First-principles data

We ran PBEsol+D3(BJ) on SrZnAgSn<sub>2</sub> (space group I-4m2, #119) (in the SrMgAgSn<sub>2</sub> lattice) and found that its mean density of states in a window of roughly ±0.2 eV centred on E<sub>F</sub> is 0.224 states/eV per atom.

When PtFe<sub>2</sub> (space group Fm-3m, #225) is calculated with HSE12s, the atomic volume is 17.5 Å³ per atom.